Simulation summary

compound; symmetry; case; method; result
orthorhombic Sc2Se2Te; Immm; biaxial ε∥ = +1%, (001) plane; HSE06; electron effective mass 0.53 m0
WIr4Ag3; I4/mmm; -; r²SCAN; "density of states within about 0.2 eV of the Fermi energy 0.915 states/eV per atom; shear modulus (VRH average) 85.27 GPa; modulus of elasticity (Hill average) 226.9 GPa; elastic constant C11 330.3 GPa; elastic constant C12 174.6 GPa; elastic constant C13 182.5 GPa"